- LuBiAl$_{2}$O$_{6}$ [Fm$\bar{3}$m]: DFT (PBE) energy of formation -2.5 eV/atom
- SrZrO2 [R3m]: DFT-LDA (remark: doubtful: it includes the strain energy of another functional's geometry) energy of formation -2.7 eV/atom
- ordered In$_{0.75}$Ga$_{0.25}$As [P3m1]: MACE-MPA-0 (machine-learned potential) energy of formation -0.3 eV/atom
- ZrSiC$_{2}$ [P3m1]: PET-OMat-S (machine-learned potential) energy of formation -0.1 eV/atom
- Si3As4 [I-43d]: DFT (PBE) energy of formation 0.2 eV/atom
- TaNb$_{2}$P$_{3}$ [Cmmm]: MACE-MPA-0 (machine-learned potential) energy of formation -0.6 eV/atom
- PbSnO2S [Amm2]: SevenNet-l3i5 (machine-learned potential) energy of formation -0.9 eV/atom
- AgLiMnS$_{2}$ [I$\bar{4}$m2]: DFT (PBEsol) (remark: not the ground state) energy of formation -0.3 eV/atom
- Sr$_{2}$AlTaTe$_{6}$ [C2/m]: DFT (PBEsol) energy of formation -0.7 eV/atom
- Sn2Ge2SSe3 [R-3m]: DFT (PBE) energy of formation -0.3 eV/atom
- CaCu5-type LaNi5 [P6/mmm]: r2SCAN+rVV10 (remark: doubtful: it includes the strain energy of another functional's geometry) energy of formation -0.2 eV/atom; vs experimental value: formation enthalpy = -157.8 kJ/mol (298 K, direct reaction calorimetry)
- ordered PbS$_{0.2}$Te$_{0.8}$ [I4/mmm]: DFT (PBEsol) (remark: doubtful: it includes the strain energy of another functional's geometry) energy of formation -0.4 eV/atom
- LuScCl6 [R3]: PBE+D3(BJ) energy of formation -2.3 eV/atom
- RuCoSn2 [P21]: DFT (PBE) energy of formation 0.0 eV/atom
- GdAu$_{4}$Al$_{8}$Si [I4/mmm]: PBE+U energy of formation -0.5 eV/atom
- TiSiC$_{2}$ [P3m1]: DFT (PBEsol) energy of formation -0.1 eV/atom